Compound & Space group & Theory & Result \\
\hline
tetragonal Tl$_2$AgScF$_6$ & I4/m & r²SCAN & first-neighbor distance r(Sc–F) 2.02 Å; first-neighbor distance r(Ag–F) 2.42 Å; first-neighbor distance r(Tl–F) 2.84 Å \\
orthorhombic CaIrInSn & Cmc2$_1$ & r²SCAN & first-neighbor distance r(Ir–Sn) 2.73 Å; first-neighbor distance r(Ir–In) 2.76 Å; first-neighbor distance r(Ca–Ir) 3.00 Å \\